{"formula": "Bi4In4K3", "sg": "C2/m, No. 12", "case": "(1 0 0) surface plane", "xc": "r²SCAN+rVV10", "E_surf [J/m^2]": 0.43}
{"formula": "Cd2In9Na3", "sg": "Immm, No. 71", "case": "(0 1 3) surface plane", "xc": "r²SCAN+rVV10", "E_surf [J/m^2]": 0.62}
{"formula": "Br2Se2U", "sg": "P-1, No. 2", "case": "gap: HSE06, wavelength: 193, period: 100, width: 30, height: 150", "xc": "an index that was given by hand", "remark": "with an index that was given by hand", "wire-grid PER at 193 nm [dB]": 22.2, "wire-grid polarizer transmittance at 193 nm [%]": 28, "refractive index n of the film at 193 nm": 1.74, "k (film, λ = 193 nm)": 1.24}
{"formula": "Al4C3OTi8", "sg": "P63/mmc, No. 194", "xc": "DFT-r2SCAN", "G-modulus [GPa]": 122, "Young's modulus E [GPa]": 289}
{"formula": "F2FeNbNiO4", "sg": "Pm, No. 6", "xc": "r²SCAN+U with the gap of HSE06, with independent particles", "k (film, λ = 248 nm)": 0.76, "refractive index n of the film at 248 nm": 2.47}
{"formula": "Fe3Se8", "sg": "R-3, No. 148", "xc": "DFT-r2SCAN", "ΔEf [eV atom⁻¹]": -0.20}
{"formula": "AsBiOSr4", "sg": "I4mm, No. 107", "xc": "HSE06, on the structure from r²SCAN, of the electrons alone, at long wavelengths", "HSE06 birefringence": 0.082, "refractive index from the HSE06 hybrid functional": 2.693}
{"formula": "Bi4La2Zn", "sg": "P-4m2, No. 115", "xc": "DFT-r2SCAN", "average volume per atom [Å^3/atom]": 31.0}
{"formula": "AgCu2AsTe4", "sg": "I-42m", "case": "temperature: 300, mass of: As, mass: 27.0", "xc": "Boltzmann equation in r²SCAN+rVV10, with As's mass set to 27", "remark": "without scattering by electrons", "b-axis lattice thermal conductivity at 300 K (BTE, r2SCAN) with the atomic mass of one element changed [W/m-K]": 2.77, "lattice thermal conductivity along the c axis at 300 K (BTE, r2SCAN, one element's mass modified) [W/m-K]": 2.02}
{"formula": "BiLi5S4", "sg": "Immm, No. 71", "xc": "r²SCAN+D4", "G-modulus [GPa]": 25, "Young's modulus E [GPa]": 63}
{"formula": "AlCNSi", "sg": "P3m1, No. 156", "xc": "DFT-HSE06", "total magnetic moment per atom [μB/atom]": 0.00}
{"formula": "Co4Nb4Si7", "sg": "I4/mmm, No. 139", "xc": "r²SCAN, for the best-conducting or the mean polarisation", "remark": "above a zero of ε1 at 0.92 eV that is too damped to count", "energy of the first plasmon for the polarisation of highest conductivity or averaged over polarisations [eV]": 22.17}